a fit to the RPA's screening (on r2SCAN's bands) gives cadmium tin diphosphide chalcopyrite an inverse screening length of 1.20 Å⁻¹.
a fit to the RPA's screening (on r2SCAN's bands) gives RbF in Pm-3m an inverse screening length of 1.43 Å⁻¹.